Calculated properties

According to HISS, a-HfO2/a-InGaZn4O7 interface with a nearby oxygen vacancy (6.7 Å into the amorphous InGaZn4O7 from interface 1, total charge 0, reaction: the O vacancy + H2 → 2 H on its cations) (remark: one path at one site in one model; not checked against measurements) has an energy of the initial state relative to the neutral site alone and H2 in the gas of 0.46 eV, an energy of the transition state relative to the neutral site alone and H2 in the gas of 1.94 eV and an energy of the final state relative to the neutral site alone and H2 in the gas of 1.15 eV.
According to RPBE, a-SiO2/a-InGaZnO4 interface with a nearby oxygen vacancy (0.8 Å into the amorphous InGaZnO4 from interface 1, total charge 0, reaction: among the atoms of the O vacancy + H2, a step that breaks Ga-H, In-O, In-O, In-Si and O-H and forms Ga-H, In-O, In-O and Si-H) (remark: one path at one site in one model; not checked against measurements) has an energy of the initial state relative to the neutral site alone and H2 in the gas of 0.21 eV and an energy of the final state relative to the neutral site alone and H2 in the gas of 0.10 eV.
At the HSE06 level, an O vacancy near the interface of amorphous Al2O3 on amorphous InGaZn4O7 (1.4 Å into the amorphous InGaZn4O7 from interface 2, total charge 0, reaction: the O vacancy + H2 → 2 H on its cations) (remark: one path at one site in one model; the reactants have a lower arrangement; not checked against measurements) shows an energy of the initial state relative to the neutral site alone and H2 in the gas of 0.98 eV.
At the HISS level, an O vacancy near the interface of amorphous HfO2 on amorphous SiO2 (5.4 Å into the amorphous SiO2 from interface 1, total charge 0, reaction: Si-Si + H2 → Si-H + H-Si) (remark: one path at one site in one model; not checked against measurements) shows an energy of the initial state relative to the neutral site alone and H2 in the gas of -0.02 eV and an energy of the transition state relative to the neutral site alone and H2 in the gas of 3.49 eV.